DFT results

Sc₂H₂Br₃Cl [P3m1] was studied in r2SCAN + spin-orbit coupling, where its spin-orbit-induced spin splitting in the valence band equals 17 meV, its valence-band spin-splitting strength αv equals 0.13 eV Å and its spin splitting of the conduction band equals 10 meV. Within r2SCAN meta-GGA, Ga₄BaO₇ [Pmn2₁] is found to have a bandgap pressure coefficient αP of 10.6 meV/GPa, a computed bandgap volume deformation potential αV of -0.44 eV, a computed slope of the minimum direct gap vs. ln(V/V0) of -0.44 eV and a bulk modulus of 41.7 GPa. Within r2SCAN meta-GGA, Rh₄Sc₅La [P4/mmm] is found to have a free-carrier plasma frequency of 3.81 eV, a Fermi-surface rms average of vF of 4.71 ×10⁵ m/s, a ρλ of 16.9 ×10⁻¹⁶ Ω m², a smallest principal plasma frequency of 1.60 eV, a plasma frequency along the direction where it is highest of 4.52 eV and a figure of merit ρλ along the optimal transport axis of 12.2 ×10⁻¹⁶ Ω m². Within r2SCAN+rVV10, AgSb₆Te₁₀ [R-3m] is found to have a cell volume per atom of 32 Å^3/atom. PtIrYGe₂ [P4/nmm] was studied in r2SCAN meta-GGA, where its L* equals 74, its CIELAB a* equals 6, its b* equals 3 and its C*ab equals 7. K3FeAs2 [Ibam] was studied in r2SCAN+rVV10 shifted to the HSE06 gap, where its computed energy difference ΔE (absorption onset minus band gap) equals 0.26 eV, its direct absorption edge (α = 10 μm⁻¹) equals 1.84 eV, its α_direct at λ = 589 nm equals 27 per μm and its ideal solar cell efficiency η (thickness L = 0.5 μm, direct absorption) equals 24.8 %. Within r2SCAN meta-GGA, NiFeScP₂ [I-4m2] is found to have a cell volume per atom of 13 Å^3/atom. C₁₀H₈Cl₂N₂S₂Sn [C2/c] was studied in r2SCAN+rVV10 shifted to the HSE06 gap, where its principal index of refraction at λ = 589 nm with vibration direction 10° from c equals 1.91, its RI at 589 nm (along b) equals 1.97 and its index of refraction at 20° to the a-axis for a wavelength of 589 nm equals 2.07. Experiment gives CaSiO3 (perovskite, Pm-3m) a bulk modulus of 236 GPa (X-ray diffraction compression). Within r2SCAN meta-GGA, wollastonite-2M (CaSiO₃) is found to have a bulk modulus B of 103 GPa. Within r2SCAN meta-GGA, RhLiRb₂F₆ [R-3m] is found to have a Vzz(Li) of 0.057 ×10²¹ V/m², an EFG asymmetry parameter η at the Li site of 0.00, a Li quadrupolar coupling constant CQ (absolute value) of 0.055 MHz and a highest pure quadrupole resonance frequency of lithium of 0.027 MHz. LiAg2BrCl2 [Cmc21] was studied in r2SCAN+rVV10, where its conduction-band effective mass along c equals 0.34 m_0, its electron effective mass me* along the b direction equals 0.42 m_0 and its electron effective mass along the a axis equals 0.53 m_0. Within r2SCAN meta-GGA, LaPdAu2 [Pmmn] is found to have a Re(ε) at 633 nm of -1.2 and an imaginary relative permittivity (2nk) at 633 nm of 12. Ac5Am [Cmmm] was studied in r2SCAN meta-GGA, where its net magnetic moment μ equals 1.4 μB per atom. SrMg5Pd2 [Immm] was studied in r2SCAN meta-GGA, where its ρλ along the worst axis equals 14.7 ×10⁻¹⁶ Ω m². Within r2SCAN+rVV10, C₄H₆CdClN₃O₃S [P-1] is found to have a hole DOS effective mass of 5.1 m_0, a Nv at 300 K of 2.9e+20 cm⁻³ and a valence-band separation Ev1 − Ev2 of 0.09 eV. Within r2SCAN meta-GGA, V3Co2Ga2 [R-3m] is found to have an electronic density of states at the Fermi level N(EF) of 0.60 per eV per atom.